Calculated properties

[ωB97X-D3(BJ)] gaseous CuF(OH)⁺, triplet, cation of: fluoro(hydroxo)copper (remark: a ground state's spin is unsure): copper–fluorine distance = 1.683 Å, copper–oxygen distance = 1.902 Å, θ(F–Cu–O) = 177 °
[ωB97X-D3(BJ)] gaseous CuFCl⁺, triplet, cation of: chlorofluorocopper (remark: a ground state's spin is unsure): copper–fluorine distance = 1.687 Å, copper–chlorine distance = 2.246 Å, θ(Cl–Cu–F) = 180 °